{"compound": "monoclinic KNaLi2Be4P4", "space_group": "C2/m", "method": "r2SCAN", "formation energy [eV/atom]": -0.6}
{"compound": "orthorhombic LaYGaSn", "space_group": "Amm2", "method": "MACE-MPA-0 (machine-learned potential)", "formation energy [eV/atom]": -0.7}